DFT results

Calculations on the etch step *RuO3 + *Cl → RuO3Cl(g) (the Ru is an adatom, and takes Cl from the terrace) on Ru(0001) with a terrace Cl coverage of 6.0 nm⁻² (1.01 nm² cell) with r2SCAN+rVV10 (remark: not checked against measurements; a higher saddle may lie on the way; the open-shell product is less sure; the saddle may be that of another motion) yield an overall activation energy with desorption included, taken as the largest climb from any state to a later one of 5.51 eV.
With DD-RSH-CAM, we obtain for La on the Zr site in ordered Hf₀.₅Zr₀.₅O₂ (Cmmm) (remark: less sure for a partly filled d or f shell; a lower state may be missing; this method missed its lab check) a (0/-) defect level above the top of the valence band of 1.33 eV and a (0/-) defect level below the bottom of the conduction band of 5.12 eV.